First-principles data

| formula | space group | system | method | remark | eigenvalue of A(³¹P) closest to zero [MHz] | ³¹P principal hyperfine coupling constant (intermediate in magnitude) [MHz] | ³¹P HFC A_zz (principal value of largest magnitude) [MHz] |
|---|---|---|---|---|---|---|---|
| zinc-blende GaP | F-43m | N on P's site next to a vacancy of P, charge 0, spin 1/2, about C1 symmetry, nucleus: P with 4 Ga at 2.35 to 2.38 Å, 6.16 Å from the atom with the most spin | HSE | this charge is never the stable one; the isotropic part lacks core polarization | 54.9 | 56.2 | 77.7 |